First-principles data

According to r2SCAN+rVV10, hoernesite (Mg3(AsO4)2·8H2O) has a per-atom electron population of the occupied O(2p) states of 5.1 and an occupied O 2p band center relative to the valence band maximum of -2.74 eV.

At the r2SCAN+rVV10 level, Rb2Rh3Se4 in Fmmm shows a per-atom electron population of the occupied Rb(4p) states of 6.0, an occupied Rb 4p band center relative to the valence band maximum of -11.34 eV, a per-atom electron population of the occupied Rh(4d) states of 8.1, an occupied Rh 4d band center relative to the valence band maximum of -2.24 eV, a per-atom electron population of the occupied Se(4p) states of 4.5 and an occupied Se 4p band center relative to the valence band maximum of -3.41 eV.

According to r2SCAN+rVV10, anorpiment (arsenic(III) sulfide) has a per-atom electron population of the occupied As(4s) states of 1.8, an occupied As 4s band center relative to the valence band maximum of -10.34 eV, a per-atom electron population of the occupied As(4p) states of 2.7, a per-atom electron population of the occupied S(3p) states of 4.4 and an occupied S 3p band center relative to the valence band maximum of -2.74 eV.

According to DFT-r2SCAN, Zr2PdPtGa2 in P-6m2, hexagonal has a per-atom electron population of the occupied Ga(4s) states of 1.2, a centroid of the occupied Ga 4s PDOS (E_F = 0) of -7.01 eV, a per-atom electron population of the occupied Ga(4p) states of 2.4 and a centroid of the occupied Ga 4p PDOS (E_F = 0) of -3.04 eV.

According to DFT-r2SCAN, Hf6BBi2 in P-62m, hexagonal has a per-atom electron population of the occupied Bi(6p) states of 3.5 and a centroid of the occupied Bi 6p PDOS (E_F = 0) of -4.08 eV.

According to DFT-r2SCAN, Ca2Pd4Sn3Sb in P-4m2, tetragonal has a per-atom electron population of the occupied Pd(4d) states of 9.4, a centroid of the occupied Pd 4d PDOS (E_F = 0) of -3.41 eV, a per-atom electron population of the occupied Sn(5s) states of 1.5, a centroid of the occupied Sn 5s PDOS (E_F = 0) of -7.60 eV, a per-atom electron population of the occupied Sn(5p) states of 3.0 and a centroid of the occupied Sn 5p PDOS (E_F = 0) of -2.93 eV.

At the r2SCAN+rVV10 level, Cs2LaNdSe4 in P2/m, monoclinic shows a per-atom electron population of the occupied Se(4p) states of 4.9 and an occupied Se 4p band center relative to the valence band maximum of -1.13 eV.

According to DFT-r2SCAN, Sc2MgAl in P4/mmm, tetragonal has a per-atom electron population of the occupied Sc(3d) states of 2.0, a centroid of the occupied Sc 3d PDOS (E_F = 0) of -1.30 eV, a per-atom electron population of the occupied Al(3p) states of 2.5 and a centroid of the occupied Al 3p PDOS (E_F = 0) of -2.47 eV.

According to DFT-r2SCAN, Y5Al3 in I4/mcm, tetragonal has a per-atom electron population of the occupied Y(4d) states of 2.0, a centroid of the occupied Y 4d PDOS (E_F = 0) of -1.33 eV, a per-atom electron population of the occupied Al(3p) states of 2.5 and a centroid of the occupied Al 3p PDOS (E_F = 0) of -1.46 eV.

According to DFT-r2SCAN, La3Ga2Ge2 in C2/m, monoclinic has a per-atom electron population of the occupied Ga(4p) states of 2.2, a centroid of the occupied Ga 4p PDOS (E_F = 0) of -2.64 eV, a per-atom electron population of the occupied Ge(4s) states of 1.3, a centroid of the occupied Ge 4s PDOS (E_F = 0) of -8.03 eV, a per-atom electron population of the occupied Ge(4p) states of 2.9 and a centroid of the occupied Ge 4p PDOS (E_F = 0) of -1.78 eV.

At the DFT-r2SCAN level, Sr2MgGa3Sn4 in P-4m2, tetragonal shows a per-atom electron population of the occupied Sn(5p) states of 3.1 and a centroid of the occupied Sn 5p PDOS (E_F = 0) of -2.90 eV.

According to DFT-r2SCAN, CaYAuS3 in Cmcm has a per-atom electron population of the occupied Y(4d) states of 1.9, a per-atom electron population of the occupied Au(5d) states of 9.5, an occupied Au 5d band center relative to the valence band maximum of -4.02 eV, a per-atom electron population of the occupied S(3p) states of 4.9 and an occupied S 3p band center relative to the valence band maximum of -2.79 eV.

According to r2SCAN+rVV10, La2SeCl2 in R-3m has a per-atom electron population of the occupied Cl(3p) states of 5.4 and a centroid of the occupied Cl 3p PDOS (E_F = 0) of -5.72 eV.

According to r2SCAN+rVV10, C14H14CuN4O8 in P-1 has a per-atom electron population of the occupied N(2p) states of 3.0, an occupied N 2p band center relative to the valence band maximum of -6.77 eV, a per-atom electron population of the occupied H(1s) states of 0.6 and an occupied H 1s band center relative to the valence band maximum of -6.74 eV.

According to DFT-r2SCAN, SrPtAgGa2 in P4/nmm, tetragonal has a per-atom electron population of the occupied Ga(4p) states of 2.4 and a centroid of the occupied Ga 4p PDOS (E_F = 0) of -2.79 eV.

According to DFT-r2SCAN, LaCoGe in P4/nmm, tetragonal has a per-atom electron population of the occupied La(5d) states of 2.3, a centroid of the occupied La 5d PDOS (E_F = 0) of -2.07 eV, a per-atom electron population of the occupied La(4f) states of 0.2, a centroid of the occupied La 4f PDOS (E_F = 0) of -1.59 eV, a per-atom electron population of the occupied Co(3d) states of 7.8 and a centroid of the occupied Co 3d PDOS (E_F = 0) of -2.03 eV.

According to DFT-r2SCAN, NiCu5Ga2 in Pbam, orthorhombic has a per-atom electron population of the occupied Ga(4p) states of 2.7 and a centroid of the occupied Ga 4p PDOS (E_F = 0) of -4.26 eV.

At the DFT-r2SCAN level, SrAu5 in R32, rhombohedral shows a per-atom electron population of the occupied Au(5d) states of 9.8 and a centroid of the occupied Au 5d PDOS (E_F = 0) of -4.04 eV.

According to DFT-r2SCAN, NbFeNi2 in I4/mmm, tetragonal has a per-atom electron population of the occupied Nb(4d) states of 4.5, a centroid of the occupied Nb 4d PDOS (E_F = 0) of -3.18 eV, a per-atom electron population of the occupied Fe(3d) states of 6.7, a centroid of the occupied Fe 3d PDOS (E_F = 0) of -2.87 eV, a per-atom electron population of the occupied Ni(3d) states of 8.8 and a centroid of the occupied Ni 3d PDOS (E_F = 0) of -2.40 eV.

According to DFT-r2SCAN, GdIr2B2 in Fddd has a per-atom electron population of the occupied B(2p) states of 2.5 and a centroid of the occupied B 2p PDOS (E_F = 0) of -4.60 eV.

According to DFT-r2SCAN, potassium chromate in Pnma, orthorhombic has a per-atom electron population of the occupied K(3p) states of 6.0, an occupied K 3p band center relative to the valence band maximum of -11.03 eV, a per-atom electron population of the occupied Cr(3d) states of 3.9, an occupied Cr 3d band center relative to the valence band maximum of -3.29 eV, a per-atom electron population of the occupied O(2p) states of 4.8 and an occupied O 2p band center relative to the valence band maximum of -1.67 eV.

According to r2SCAN+rVV10, C12H12MnN10O2 in P21/c, monoclinic has a per-atom electron population of the occupied N(2p) states of 3.2, an occupied N 2p band center relative to the valence band maximum of -5.30 eV, a per-atom electron population of the occupied H(1s) states of 0.6 and an occupied H 1s band center relative to the valence band maximum of -7.50 eV.

According to DFT-r2SCAN, Ti2Co3Ir3 in Pmmm, orthorhombic has a per-atom electron population of the occupied Ti(3d) states of 2.9, a centroid of the occupied Ti 3d PDOS (E_F = 0) of -2.59 eV, a per-atom electron population of the occupied Co(3d) states of 7.7, a centroid of the occupied Co 3d PDOS (E_F = 0) of -2.38 eV, a per-atom electron population of the occupied Ir(5d) states of 8.0 and a centroid of the occupied Ir 5d PDOS (E_F = 0) of -3.42 eV.

At the r2SCAN+rVV10 level, Tl2PbBr4 in Pbam shows a per-atom electron population of the occupied Br(4p) states of 5.4 and an occupied Br 4p band center relative to the valence band maximum of -1.78 eV.